Formula, System, Functional, Result
gas-phase reaction WO₂Cl₂ + (CH₃)₃CNH₂ → WO₂((CH₃)₃CNH)Cl + HCl, -, ωB97X-D3(BJ), new W–N bond length in the first product 1.92 Å; Mayer bond order of the first product's new tungsten–nitrogen bond 1.20; partial atomic charge (Hirshfeld) on W in product 1 0.77 e; length of the new hydrogen–chlorine bond in the second reaction product 1.28 Å; H–Cl Mayer bond order in the second product (new bond) 0.99
wet-etch intermediate for breaking the W-N bond of WO₂(OH)-NHWO₂OH (cluster model for the oxidised surface of W nitride) with aqueous HF, "3 further explicit waters, etchant at 1 mol/L, a path on which the metal first binds the new group; at this point: with the bond whole and a new group other than water on the metal", B3LYP-D4/C-PCM, W(central)–N(leaving) bond length 2.410 Å; length of the new W-F bond 2.463 Å; angle subtended at the central atom by the added group and the leaving group 88 °